Calculated properties

| compound | symmetry | method | result |
|---|---|---|---|
| YScGe2 | Pmc2_1 | r²SCAN | n(Ge 4p) per atom summed over filled states 3.0; Ge 4p-band center vs. EF (occupied states) -2.97 eV |
| ZrRhIrIn | I-4m2 | r²SCAN | n(Zr 4d) per atom summed over filled states 2.9; Zr 4d-band center vs. EF (occupied states) -3.17 eV; n(Rh 4d) per atom summed over filled states 8.4; Rh 4d-band center vs. EF (occupied states) -2.75 eV; n(Ir 5d) per atom summed over filled states 8.0; Ir 5d-band center vs. EF (occupied states) -2.97 eV |
| RbLaCdTe3 | Cmcm | r2SCAN+rVV10 | n(Rb 4p) per atom summed over filled states 6.0; centroid of the occupied Rb 4p PDOS (E_VBM = 0) -10.88 eV; n(La 5d) per atom summed over filled states 1.9; n(La 4f) per atom summed over filled states 0.2; centroid of the occupied La 4f PDOS (E_VBM = 0) -0.79 eV; n(Cd 4d) per atom summed over filled states 10 |
| podlesnoite (BaCa2(CO3)2F2) | - | r²SCAN | n(Ba 5p) per atom summed over filled states 6.0; centroid of the occupied Ba 5p PDOS (E_VBM = 0) -10.31 eV; n(C 2p) per atom summed over filled states 1.4; centroid of the occupied C 2p PDOS (E_VBM = 0) -5.76 eV; n(O 2p) per atom summed over filled states 4.9; centroid of the occupied O 2p PDOS (E_VBM = 0) -2.86 eV |
| La5Pt2Al3 | Cmcm | r²SCAN | n(Al 3p) per atom summed over filled states 2.1; Al 3p-band center vs. EF (occupied states) -1.76 eV |
| ε-NbN | - | r²SCAN | n(Nb 4d) per atom summed over filled states 3.5; Nb 4d-band center vs. EF (occupied states) -4.13 eV; n(N 2p) per atom summed over filled states 4.1; N 2p-band center vs. EF (occupied states) -5.98 eV |
| Au5Zn4Sn | P4/mmm | r²SCAN | n(Sn 5p) per atom summed over filled states 2.7; Sn 5p-band center vs. EF (occupied states) -4.09 eV |
| Er2CoAl3 | P63/mmc | r²SCAN | n(Er 5d) per atom summed over filled states 2.2; Er 5d-band center vs. EF (occupied states) -2.13 eV; n(Co 3d) per atom summed over filled states 7.8; Co 3d-band center vs. EF (occupied states) -1.79 eV; n(Al 3p) per atom summed over filled states 2.4; Al 3p-band center vs. EF (occupied states) -2.98 eV |
| RbLa9Ir4O24 | I4/m | r²SCAN | n(Ir 5d) per atom summed over filled states 6.3; centroid of the occupied Ir 5d PDOS (E_VBM = 0) -4.56 eV; n(O 2p) per atom summed over filled states 4.8; centroid of the occupied O 2p PDOS (E_VBM = 0) -3.45 eV |
| RbTl2Br3 | Immm | r2SCAN+rVV10 | n(Rb 4p) per atom summed over filled states 6.0; centroid of the occupied Rb 4p PDOS (E_VBM = 0) -9.78 eV; n(Tl 6s) per atom summed over filled states 2.0; centroid of the occupied Tl 6s PDOS (E_VBM = 0) -3.65 eV; n(Tl 6p) per atom summed over filled states 0.8; n(Br 4p) per atom summed over filled states 5.5 |
| ZrFe6Ga6 | Immm | r²SCAN | n(Zr 4d) per atom summed over filled states 3.2; Zr 4d-band center vs. EF (occupied states) -2.39 eV; n(Fe 3d) per atom summed over filled states 6.7; Fe 3d-band center vs. EF (occupied states) -2.58 eV; n(Ga 4s) per atom summed over filled states 1.2; Ga 4s-band center vs. EF (occupied states) -6.77 eV |
| Ag2Al2TeSe3 | C2 | r2SCAN+rVV10 | n(Ag 4d) per atom summed over filled states 9.9; centroid of the occupied Ag 4d PDOS (E_VBM = 0) -3.17 eV; n(Al 3p) per atom summed over filled states 1.7; n(Te 5s) per atom summed over filled states 1.7; centroid of the occupied Te 5s PDOS (E_VBM = 0) -11.02 eV; n(Te 5p) per atom summed over filled states 4.6 |
| Ni3Zn2 | R-3m | r²SCAN | n(Ni 3d) per atom summed over filled states 9.0; Ni 3d-band center vs. EF (occupied states) -1.61 eV; n(Zn 3d) per atom summed over filled states 10; Zn 3d-band center vs. EF (occupied states) -7.40 eV |
| Cu3MnO6 | P2_1/c | r2SCAN+U | n(Cu 3d) per atom summed over filled states 9.1; centroid of the occupied Cu 3d PDOS (E_VBM = 0) -4.16 eV; n(Mn 3d) per atom summed over filled states 4.8; centroid of the occupied Mn 3d PDOS (E_VBM = 0) -4.18 eV; n(O 2p) per atom summed over filled states 5.0; centroid of the occupied O 2p PDOS (E_VBM = 0) -3.20 eV |
| Ba3GaPu2O9 | P3 | r2SCAN+U | n(Ba 5p) per atom summed over filled states 5.9; centroid of the occupied Ba 5p PDOS (E_VBM = 0) -11.77 eV; n(Ga 4s) per atom summed over filled states 0.6; centroid of the occupied Ga 4s PDOS (E_VBM = 0) -6.04 eV; n(Ga 4p) per atom summed over filled states 0.8; centroid of the occupied Ga 4p PDOS (E_VBM = 0) -3.96 eV |
| TlNCl | Immm | r2SCAN+rVV10 | n(Cl 3p) per atom summed over filled states 5.4; centroid of the occupied Cl 3p PDOS (E_VBM = 0) -1.60 eV |
| MgTiCo2 | Fm-3m | r²SCAN | n(Ti 3d) per atom summed over filled states 3.1; Ti 3d-band center vs. EF (occupied states) -1.77 eV; n(Co 3d) per atom summed over filled states 8.0; Co 3d-band center vs. EF (occupied states) -1.72 eV |
| Ti2AgIn3 | P4/mmm | r²SCAN | n(In 5p) per atom summed over filled states 2.4; In 5p-band center vs. EF (occupied states) -3.37 eV |
| Ba4AgGa5Se12 | P-4 | r2SCAN+rVV10 | n(Ag 4d) per atom summed over filled states 9.8; centroid of the occupied Ag 4d PDOS (E_VBM = 0) -3.82 eV; n(Ba 5p) per atom summed over filled states 6.0; centroid of the occupied Ba 5p PDOS (E_VBM = 0) -12.67 eV; n(Ga 4s) per atom summed over filled states 1.0; centroid of the occupied Ga 4s PDOS (E_VBM = 0) -7.29 eV |
| BaCuSbSe3 | Pbam | r2SCAN+rVV10 | n(Ba 5p) per atom summed over filled states 6.0; centroid of the occupied Ba 5p PDOS (E_VBM = 0) -12.95 eV; n(Cu 3d) per atom summed over filled states 9.8; centroid of the occupied Cu 3d PDOS (E_VBM = 0) -1.61 eV; n(Sb 5s) per atom summed over filled states 1.8; centroid of the occupied Sb 5s PDOS (E_VBM = 0) -8.99 eV |
| La3Ir7Ge2 | R-3m | r²SCAN | n(Ge 4s) per atom summed over filled states 1.3; Ge 4s-band center vs. EF (occupied states) -9.94 eV; n(Ge 4p) per atom summed over filled states 2.7; Ge 4p-band center vs. EF (occupied states) -4.75 eV |
| Sc3Au2In | P4/mmm | r²SCAN | n(Sc 3d) per atom summed over filled states 1.9; Sc 3d-band center vs. EF (occupied states) -2.24 eV; n(Au 5d) per atom summed over filled states 9.6; Au 5d-band center vs. EF (occupied states) -5.25 eV; n(In 5s) per atom summed over filled states 1.2; In 5s-band center vs. EF (occupied states) -6.05 eV |
| La2Rh4AgSn3 | P-4m2 | r²SCAN | n(La 5d) per atom summed over filled states 2.0; La 5d-band center vs. EF (occupied states) -2.43 eV; n(La 4f) per atom summed over filled states 0.2; La 4f-band center vs. EF (occupied states) -1.67 eV; n(Rh 4d) per atom summed over filled states 8.5; Rh 4d-band center vs. EF (occupied states) -2.27 eV |
| LaY3Ni8 | R3m | r²SCAN | n(Ni 3d) per atom summed over filled states 8.8; Ni 3d-band center vs. EF (occupied states) -1.89 eV |
| Rb2Pb2O3 | I2_13 | r²SCAN | n(Rb 4p) per atom summed over filled states 5.9; centroid of the occupied Rb 4p PDOS (E_VBM = 0) -10.64 eV; n(Pb 6s) per atom summed over filled states 1.6; centroid of the occupied Pb 6s PDOS (E_VBM = 0) -6.68 eV; n(Pb 6p) per atom summed over filled states 1.3; centroid of the occupied Pb 6p PDOS (E_VBM = 0) -2.67 eV |
| KEuCu2Te4 | P4mm | r2SCAN+rVV10 | n(K 3p) per atom summed over filled states 6.0; K 3p-band center vs. EF (occupied states) -14.56 eV; n(Eu 5d) per atom summed over filled states 1.8; n(Eu 4f) per atom summed over filled states 6.8; Eu 4f-band center vs. EF (occupied states) -0.30 eV; n(Cu 3d) per atom summed over filled states 9.8 |
| RbTcO2F4 | P-42_1m | r2SCAN+rVV10 | n(F 2p) per atom summed over filled states 5.6; centroid of the occupied F 2p PDOS (E_VBM = 0) -1.85 eV |
| C8H11CdN9O10 | P-1 | r2SCAN+rVV10 | n(N 2p) per atom summed over filled states 3.2; centroid of the occupied N 2p PDOS (E_VBM = 0) -5.87 eV; n(H 1s) per atom summed over filled states 0.5; centroid of the occupied H 1s PDOS (E_VBM = 0) -7.44 eV |
| NdGa2 | P6/mmm | r²SCAN | n(Nd 5d) per atom summed over filled states 2.0; Nd 5d-band center vs. EF (occupied states) -1.78 eV; n(Ga 4s) per atom summed over filled states 1.0; Ga 4s-band center vs. EF (occupied states) -6.90 eV; n(Ga 4p) per atom summed over filled states 2.3; Ga 4p-band center vs. EF (occupied states) -2.47 eV |
| CaInGa | P-6m2 | r²SCAN | n(Ga 4p) per atom summed over filled states 2.6; Ga 4p-band center vs. EF (occupied states) -2.88 eV |
| CsThS2F | P21/m | r2SCAN+rVV10 | n(S 3p) per atom summed over filled states 4.7; centroid of the occupied S 3p PDOS (E_VBM = 0) -0.86 eV; n(F 2p) per atom summed over filled states 5.5; centroid of the occupied F 2p PDOS (E_VBM = 0) -4.08 eV |
| DyCuSb2 | P4/nmm | r²SCAN | n(Sb 5p) per atom summed over filled states 3.6; Sb 5p-band center vs. EF (occupied states) -3.27 eV |